HSE06 on r2SCAN geometries predicts that an O atom (bonded to 3 In and 1 Zn; 3.21 Å from the defect) at an O vacancy (charge 0; the missing O was bonded to 2 In and 1 Zn; nearest metals In at 1.6 Å, In at 1.7 Å, Zn at 2.2 Å, Ga at 3.2 Å and Zn at 3.3 Å) in low-density a-InGaZnO4 model with ρ = 5.24 g·cm⁻³ (remark: such values missed their lab check; a learned potential made the glass) has a ¹⁷O quadrupolar coupling constant C_Q of 2.36 MHz.

LAK on r2SCAN geometries predicts that an O atom (bonded to 2 In and 2 Zn at 2.01 to 2.59 Å) in amorphous indium gallium zinc oxide with an atomic ratio of In:Ga:Zn = 5:1:6 (quenched, defect-free, sample ID 2) (remark: such values missed their lab check; a learned potential made the glass) has a ¹⁷O quadrupolar coupling constant C_Q of 2.68 MHz.

r2SCAN gives an O atom (bonded to 3 In and 1 Ga at 1.87 to 2.36 Å) in amorphous indium gallium zinc oxide with an atomic ratio of In:Ga:Zn = 3:1:1 (quenched, defect-free, sample ID 3) (remark: such values missed their lab check; a learned potential made the glass) a ¹⁷O quadrupolar coupling constant C_Q of 3.66 MHz and a quadrupolar asymmetry of 0.64.

r2SCAN with semicore states predicts that an O atom (bonded to 2 Ga and 1 Zn at 1.88 to 1.99 Å) in amorphous indium gallium zinc oxide with an atomic ratio of In:Ga:Zn = 2:1:2 (quenched, defect-free, sample ID 1) (remark: such values missed their lab check; a learned potential made the glass) has a ¹⁷O quadrupolar coupling constant C_Q of 4.53 MHz.

LAK on r2SCAN geometries gives an O atom (bonded to 1 Ga and 2 Zn at 1.85 to 1.94 Å) in amorphous gallium zinc oxide with an atomic Ga:Zn ratio of 1:1 (quenched, defect-free, sample ID 1) (remark: such values missed their lab check; a learned potential made the glass) a ¹⁷O quadrupolar coupling constant C_Q of -3.99 MHz.

LAK on r2SCAN geometries gives an O atom (bonded to 3 In and 1 Zn; 3.39 Å from the defect) at interstitial H (charge -1; as a hydroxyl; nearest metals In at 2.6 Å, In at 2.6 Å, Zn at 2.7 Å, In at 2.7 Å and In at 2.9 Å) in amorphous indium zinc oxide with an atomic In:Zn ratio of 1:1 (remark: such values missed their lab check; a learned potential made the glass; it may ionize in a larger cell; metals trap two of the electrons, and in HSE06 such forms are almost never as stable as charge +1) a ¹⁷O quadrupolar coupling constant C_Q of 2.01 MHz.

HSE06 on r2SCAN geometries predicts that an O atom (bonded to 2 Ga and 1 Zn; 2.70 Å from the defect) at an O vacancy (charge 0; the missing O was bonded to 1 In and 1 Ga; nearest metals Ga at 1.6 Å, In at 1.7 Å, Ga at 2.8 Å, Zn at 3.0 Å and Ga at 3.7 Å) in amorphous In-Ga-Zn oxide (In:Ga:Zn = 1:4:1) (remark: such values missed their lab check; a learned potential made the glass) has a ¹⁷O quadrupolar coupling constant C_Q of 5.38 MHz.

LAK on r2SCAN geometries gives an O atom (bonded to 2 Ga and 1 Zn; 1.90 Å from the defect) at interstitial H (charge +1; as a hydroxyl; nearest metals Ga at 2.4 Å, Ga at 2.5 Å, Ga at 2.8 Å, Ga at 2.8 Å and In at 3.2 Å) in amorphous indium gallium zinc oxide with an atomic ratio of In:Ga:Zn = 2:3:1 (remark: such values missed their lab check; a learned potential made the glass) a ¹⁷O quadrupolar coupling constant C_Q of -3.57 MHz.